Within transition-state theory on r2SCAN+rVV10, the reaction MoCl5 → MoCl4* + Cl* at a full inhibitor layer of aniline (bound by aniline → aniline*; 1.3 per nm²) on bare (111) face of iridium (supercell area 1.59 nm², p_gas = 10 Pa) (remark: not checked against measurements; with estimated vibrations) is found to have a common logarithm of the net per-site reaction rate in s⁻¹ at 250 °C, competition from other reactions ignored of 4.1, a common logarithm of the net per-site reaction rate in s⁻¹ at 400 °C, competition from other reactions ignored of 4.1 and a common logarithm of the net per-site reaction rate in s⁻¹ at 550 °C, competition from other reactions ignored of 4.0. The reaction MoOCl3* + H2 → MoHCl3(OH)* on amorphous MoO3 with 4.1 OH per nm² (a model of molybdenum's native oxide), carrying the product of MoOCl4 → MoOCl3* + Cl* (1.46 nm² cell, gas at 10 Pa) was studied in transition-state theory on r2SCAN+rVV10 (remark: not checked against measurements; one patch of a glass that a learned potential made; the precursor's own reaction is doubtful; the product can fall back, so it assumes a further step that takes 1 s; with estimated vibrations), where its common logarithm of the net per-site reaction rate in s⁻¹ at 150 °C, competition from other reactions ignored equals -25.3, its common logarithm of the net per-site reaction rate in s⁻¹ at 250 °C, competition from other reactions ignored equals -22.7, its common logarithm of the net per-site reaction rate in s⁻¹ at 350 °C, competition from other reactions ignored equals -20.9 and its common logarithm of the net per-site reaction rate in s⁻¹ at 450 °C, competition from other reactions ignored equals -19.7.